Calculated properties

In6Sb3PAs2 (space group P3m1) was studied in PET-OMAD-S+D3(BJ) (machine-learned potential) (remark: doubtful: the cell and its end members may not have kept one structure), where its ΔE_mix vs. P3m1 In3P2As and P3m1 In3Sb2As equals 17.07 meV atom⁻¹.